## SiSe2 [Ibam]
LAK results
strong optical absorption onset E_onset at 10 μm⁻¹: 3.822 eV
reflectance R at λ = 589 nm: 15.86 %
refractive index n (λ = 589 nm): 2.324
Im(ñ) at 589 nm: 0.000
refractive index n (λ = 193 nm): 2.716
Im(ñ) at 193 nm: 1.409

## ordered Ti₀.₅Zr₀.₅O₂ [C2/m], -3% uniaxial strain along [001]
DFT-PBEsol results
strong optical absorption onset E_onset at 10 μm⁻¹: 3.432 eV
reflectance R at λ = 589 nm: 18.12 %
refractive index n (λ = 589 nm): 2.483
Im(ñ) at 589 nm: 0.000
refractive index n (λ = 193 nm): 2.114
Im(ñ) at 193 nm: 1.090
observed: Ti0.5Zr0.5O2 (Pbcn): refractive index = 2.2 (film, at 500 nm)

## MoO₃ [P-42₁m]
hybrid DFT (HSE06) results
strong optical absorption onset E_onset at 10 μm⁻¹: 3.542 eV
reflectance R at λ = 589 nm: 19.56 %
refractive index n (λ = 589 nm): 2.586
Im(ñ) at 589 nm: 0.000
refractive index n (λ = 193 nm): 1.287
Im(ñ) at 193 nm: 1.659
observed: MoO3 (Pnma): refractive index = 2.3

## InTeO₃H [P-1]
DD-r2SCANH results
strong optical absorption onset E_onset at 10 μm⁻¹: 4.840 eV
reflectance R at λ = 589 nm: 11.31 %
refractive index n (λ = 589 nm): 2.014
Im(ñ) at 589 nm: 0.000
refractive index n (λ = 193 nm): 2.430
Im(ñ) at 193 nm: 0.820

## MgTe [P4₂/mnm], -0.5% uniaxial strain along [100]
DFT (r2SCAN) results
strong optical absorption onset E_onset at 10 μm⁻¹: 3.885 eV
reflectance R at λ = 589 nm: 16.85 %
refractive index n (λ = 589 nm): 2.392
Im(ñ) at 589 nm: 0.000
refractive index n (λ = 193 nm): 1.782
Im(ñ) at 193 nm: 2.232

## Ba2Bi2O5 [Ima2]
hybrid DFT (HSE06) results
strong optical absorption onset E_onset at 10 μm⁻¹: 3.499 eV
reflectance R at λ = 589 nm: 16.23 %
refractive index n (λ = 589 nm): 2.349
Im(ñ) at 589 nm: 0.001
refractive index n (λ = 193 nm): 1.952
Im(ñ) at 193 nm: 1.191

## ZnAuI₃ [C2/m], on the lattice of InZnI3
rev-vdW-DF2 results
remark: doubtful: a control may not isolate what it is meant to, or may not be quite as described
strong optical absorption onset E_onset at 10 μm⁻¹: 2.464 eV
reflectance R at λ = 589 nm: 21.73 %
refractive index n (λ = 589 nm): 2.746
Im(ñ) at 589 nm: 0.018
refractive index n (λ = 193 nm): 2.011
Im(ñ) at 193 nm: 1.524

## chalcopyrite SnZnP₂, +2% biaxial strain in the (001) plane
DFT (r2SCAN) results
strong optical absorption onset E_onset at 10 μm⁻¹: 2.120 eV
reflectance R at λ = 589 nm: 37.49 %
refractive index n (λ = 589 nm): 4.110
Im(ñ) at 589 nm: 0.437
refractive index n (λ = 193 nm): 1.506
Im(ñ) at 193 nm: 2.552

## Nb₂ZrCaO₈ [I-4m2], +4.5% shear strain between [110] and [001]
DFT-PBEsol results
strong optical absorption onset E_onset at 10 μm⁻¹: 4.253 eV
reflectance R at λ = 589 nm: 15.61 %
refractive index n (λ = 589 nm): 2.307
Im(ñ) at 589 nm: 0.000
refractive index n (λ = 193 nm): 2.432
Im(ñ) at 193 nm: 1.350

## ordered Hg₀.₇₅Cd₀.₂₅S [P-43m]
TASK results
strong optical absorption onset E_onset at 10 μm⁻¹: 2.393 eV
reflectance R at λ = 589 nm: 21.06 %
refractive index n (λ = 589 nm): 2.633
Im(ñ) at 589 nm: 0.379
refractive index n (λ = 193 nm): 1.823
Im(ñ) at 193 nm: 0.659

## Cu2HgSnS4 [I-42m], at 4 GPa
DFT (r2SCAN) results
strong optical absorption onset E_onset at 10 μm⁻¹: 1.565 eV
reflectance R at λ = 589 nm: 27.50 %
refractive index n (λ = 589 nm): 2.859
Im(ñ) at 589 nm: 0.939
refractive index n (λ = 193 nm): 2.215
Im(ñ) at 193 nm: 1.534

## Bi₂SrO₆ [P-31m]
evGW0@PBEsol results
strong optical absorption onset E_onset at 10 μm⁻¹: 3.666 eV
reflectance R at λ = 589 nm: 11.92 %
refractive index n (λ = 589 nm): 2.054
Im(ñ) at 589 nm: 0.000
refractive index n (λ = 193 nm): 2.065
Im(ñ) at 193 nm: 0.562

## Cu₂BeF₄ [I-42m]
hybrid DFT (HSE06) results
strong optical absorption onset E_onset at 10 μm⁻¹: 4.581 eV
reflectance R at λ = 589 nm: 6.500 %
refractive index n (λ = 589 nm): 1.684
Im(ñ) at 589 nm: 0.000
refractive index n (λ = 193 nm): 1.609
Im(ñ) at 193 nm: 0.506

## orthorhombic CaZrO3 [Pnma], -1.6% uniaxial strain along [010]
DFT (r2SCAN) results
strong optical absorption onset E_onset at 10 μm⁻¹: 4.949 eV
reflectance R at λ = 589 nm: 12.79 %
refractive index n (λ = 589 nm): 2.114
Im(ñ) at 589 nm: 0.000
refractive index n (λ = 193 nm): 2.554
Im(ñ) at 193 nm: 1.247
observed: unstrained CaZrO3 (orthorhombic perovskite, Pnma): refractive index = 2.05 (at 589 nm, least principal value)

## FeBaSbO₆ [P312], on the lattice of BaRuSbO6
DFT (r2SCAN) results
strong optical absorption onset E_onset at 10 μm⁻¹: 1.873 eV
reflectance R at λ = 589 nm: 30.94 %
refractive index n (λ = 589 nm): 3.178
Im(ñ) at 589 nm: 0.975
refractive index n (λ = 193 nm): 1.123
Im(ñ) at 193 nm: 0.743

## Mg₂As₂O₇ [C2/m], on the lattice of Mg2Ta2O7
DD-r2SCANH results
strong optical absorption onset E_onset at 10 μm⁻¹: 7.203 eV
reflectance R at λ = 589 nm: 5.657 %
refractive index n (λ = 589 nm): 1.624
Im(ñ) at 589 nm: 0.000
refractive index n (λ = 193 nm): 1.847
Im(ñ) at 193 nm: 0.045

## SiC [P3m1], +1.5% shear strain between [11-20] and [0001]
hybrid DFT (HSE06) results
strong optical absorption onset E_onset at 10 μm⁻¹: 5.714 eV
reflectance R at λ = 589 nm: 18.42 %
refractive index n (λ = 589 nm): 2.504
Im(ñ) at 589 nm: 0.000
refractive index n (λ = 193 nm): 3.617
Im(ñ) at 193 nm: 0.528
observed: unstrained SiC (hexagonal, P63mc): refractive index = 2.75 (single crystal, at 413.3 nm, 298 K)

## B₃N₂P [Fmm2], at 2 GPa
PBE0 results
strong optical absorption onset E_onset at 10 μm⁻¹: 3.932 eV
reflectance R at λ = 589 nm: 17.87 %
refractive index n (λ = 589 nm): 2.465
Im(ñ) at 589 nm: 0.000
refractive index n (λ = 193 nm): 1.834
Im(ñ) at 193 nm: 0.831

## NiBaS₂O₈ [R-3], on the lattice of BaNiSe2O8
hybrid DFT (HSE06) results
strong optical absorption onset E_onset at 10 μm⁻¹: 6.591 eV
reflectance R at λ = 589 nm: 5.561 %
refractive index n (λ = 589 nm): 1.617
Im(ñ) at 589 nm: 0.000
refractive index n (λ = 193 nm): 1.845
Im(ñ) at 193 nm: 0.011

## PtN2O2 [R-3m], +2.4% uniaxial strain along [1-100]
revTPSS results
strong optical absorption onset E_onset at 10 μm⁻¹: 2.336 eV
reflectance R at λ = 589 nm: 24.47 %
refractive index n (λ = 589 nm): 2.957
Im(ñ) at 589 nm: 0.037
refractive index n (λ = 193 nm): 1.502
Im(ñ) at 193 nm: 0.990

## TaCdZnN₃ [Cm]
DFT-PBEsol results
strong optical absorption onset E_onset at 10 μm⁻¹: 2.914 eV
reflectance R at λ = 589 nm: 25.77 %
refractive index n (λ = 589 nm): 3.062
Im(ñ) at 589 nm: 0.015
refractive index n (λ = 193 nm): 2.085
Im(ñ) at 193 nm: 1.804

## SrP₂PtO₆ [R-3m]
DFT-PBEsol results
strong optical absorption onset E_onset at 10 μm⁻¹: 4.032 eV

## ordered RbTa₀.₂₅Nb₀.₇₅N₂ [P-4], on the lattice of K4TaNb3N8
hybrid DFT (HSE06) results
strong optical absorption onset E_onset at 10 μm⁻¹: 3.415 eV
reflectance R at λ = 589 nm: 19.08 %
refractive index n (λ = 589 nm): 2.551
Im(ñ) at 589 nm: 0.000
refractive index n (λ = 193 nm): 2.138
Im(ñ) at 193 nm: 0.847

## Bi₄MgO₈ [P-1]
DFT (r2SCAN) results
strong optical absorption onset E_onset at 10 μm⁻¹: 1.629 eV
reflectance R at λ = 589 nm: 18.43 %
refractive index n (λ = 589 nm): 2.368
Im(ñ) at 589 nm: 0.519
refractive index n (λ = 193 nm): 2.005
Im(ñ) at 193 nm: 1.643

## GaInS₂Se [Cmc2₁]
TASK results
strong optical absorption onset E_onset at 10 μm⁻¹: 3.520 eV
reflectance R at λ = 589 nm: 18.76 %
refractive index n (λ = 589 nm): 2.528
Im(ñ) at 589 nm: 0.000
refractive index n (λ = 193 nm): 2.692
Im(ñ) at 193 nm: 1.289

## VRb₂SeCl₅ [I4mm]
hybrid DFT (HSE06) results
strong optical absorption onset E_onset at 10 μm⁻¹: 2.506 eV
reflectance R at λ = 589 nm: 16.62 %
refractive index n (λ = 589 nm): 2.377
Im(ñ) at 589 nm: 0.009
refractive index n (λ = 193 nm): 1.894
Im(ñ) at 193 nm: 0.230

## CuCN [P6mm]
rev-vdW-DF2 results
strong optical absorption onset E_onset at 10 μm⁻¹: 2.073 eV
reflectance R at λ = 589 nm: 24.06 %
refractive index n (λ = 589 nm): 2.824
Im(ñ) at 589 nm: 0.501
refractive index n (λ = 193 nm): 1.588
Im(ñ) at 193 nm: 1.041
observed: CuCN (orthorhombic, C2221): refractive index = 1.8 (at 589 nm, middle principal value)

## BiInSb₂S₃Te₃ [Cm], Cm order with 67% unlike pairs
PBE0 results
strong optical absorption onset E_onset at 10 μm⁻¹: 1.702 eV
reflectance R at λ = 589 nm: 47.64 %
refractive index n (λ = 589 nm): 5.100
Im(ñ) at 589 nm: 1.322
refractive index n (λ = 193 nm): 1.048
Im(ñ) at 193 nm: 1.938

## ZnBa₃O₄ [Amm2]
DFT (r2SCAN) results
strong optical absorption onset E_onset at 10 μm⁻¹: 3.985 eV
reflectance R at λ = 589 nm: 12.71 %
refractive index n (λ = 589 nm): 2.108
Im(ñ) at 589 nm: 0.009
refractive index n (λ = 193 nm): 1.743
Im(ñ) at 193 nm: 0.950

## HfBi₂PbO₆ [R3]
DD-RSH-CAM results
strong optical absorption onset E_onset at 10 μm⁻¹: 4.206 eV
reflectance R at λ = 589 nm: 16.59 %
refractive index n (λ = 589 nm): 2.374
Im(ñ) at 589 nm: 0.000
refractive index n (λ = 193 nm): 2.864
Im(ñ) at 193 nm: 1.444

## AuCa₂O₂I [R-3m], +0.75% biaxial strain in the (10-10) plane
hybrid DFT (HSE06) results
strong optical absorption onset E_onset at 10 μm⁻¹: 4.227 eV
reflectance R at λ = 589 nm: 12.98 %
refractive index n (λ = 589 nm): 2.126
Im(ñ) at 589 nm: 0.000
refractive index n (λ = 193 nm): 2.519
Im(ñ) at 193 nm: 1.212

## WY₆O₁₂ [R-3], at 12 GPa
DFT (r2SCAN) results
strong optical absorption onset E_onset at 10 μm⁻¹: 4.080 eV
reflectance R at λ = 589 nm: 13.70 %
refractive index n (λ = 589 nm): 2.175
Im(ñ) at 589 nm: 0.000
refractive index n (λ = 193 nm): 2.345
Im(ñ) at 193 nm: 0.286